Mg2Zn3SSe4 (R3m, #160) / DFT-HSE06 / ΔE_f: -1.1 eV atom⁻¹
Hf4In2CO (P-3m1, #164) / PET-OMat-S (machine-learned potential) / c44: 63.71 GPa / ν_VRH: 0.285 / polycrystalline P-wave velocity: 4.204 km s⁻¹ / transverse sound velocity v_t of the polycrystalline aggregate: 2.305 km s⁻¹ / Debye characteristic temperature from elastic data: 294.6 K
Tl2Cu6SeS3 (Cm, #8) / DFT-r2SCAN / m_h* (harmonic average over directions): 0.568 m₀ / maximum zone-centre vibrational frequency of the computational cell: 335.6 cm^-1 / formation energy referenced to the C2/m phases of TlCu3Se2 and TlCu3S2: 3.285 meV atom⁻¹
HfPtAl (P63/mmc, #194) / DFT-HSE06 / density of states within about 0.2 eV of the Fermi energy: 0.630 states/eV per atom
B2CSe (I-42d), on the lattice of B2CS / HLE16 / theoretical minimum direct band gap: 1.343 eV
Al3PAs2 (I-4m2, #119), +0.8% (110) biaxial strain / DFT-r2SCAN / unit cell dimension a: 3.967 Å / unit cell dimension c: 16.94 Å / crystallographic density D_x: 3.261 g/cc / avg. NN distance r_NN: 2.426 Å / shortest bond length from Al to its first coordination sphere: 2.398 Å / longest Al–neighbour distance in the first coordination sphere: 2.453 Å
RbPtO6I (P312), -0.8% biaxial strain in the (11-20) plane / vdW-DF / volume per atom: 18 Å3/atom
La6AsPSe4 (C2/m, #12) / DFT-r2SCAN / volume per atom: 29 Å3/atom